Calculated properties

manganese vanadium sulfide MnV4S8 (F-43m) by r²SCANh → band gap by r2SCANh 1.10 eV, excess of the least direct gap over the band gap by r2SCANh 0.02 eV
Gd2Mn2O7 (Fd-3m) by r²SCANh → band gap by r2SCANh 2.38 eV, excess of the least direct gap over the band gap by r2SCANh 0.05 eV